When an O atom (bonded to 1 In, 1 Ga and 1 Zn; 2.90 Å from the defect) at an O vacancy holding one H (charge -1; as H on metal; the missing O was bonded to 2 In and 1 Ga; nearest metals Ga at 1.8 Å, In at 2.2 Å, Zn at 2.7 Å, Ga at 3.0 Å and In at 3.2 Å) in low-density amorphous InGaZnO4 (4.75 g/cm³) is calculated with DFT (r2SCAN) (remark: not checked against measurements; a learned potential made the glass; it may ionize in a larger cell; metals trap two of the electrons, and in HSE06 such forms are almost never as stable as charge +1; without the cell's charged background, about 0.2 eV higher per unit of positive charge; with the core hole its sign may differ), the O 1s binding energy shift without final-state effects, relative to the O average in the defect-free film is 0.16 eV and the defect-induced initial-state shift in the O 1s binding energy of the same atom is -0.03 eV.
We ran r2SCAN-D4//ωB97X-D3(BJ) on the gas-phase dissociative electron attachment e⁻ + SiH2(NMe2)2 → SiH2(NMe2)⁻ + NMe2 (remark: not checked against measurements) and found that its thermochemical reaction threshold ΔE(0 K) is 2.62 eV.